{"compound": "Hf₃Zn₃N", "space_group": "Fd3̄m", "method": "vdW-DF2", "electronic density of states near the Fermi level (within about 0.4 eV) [states/eV per atom]": 0.610}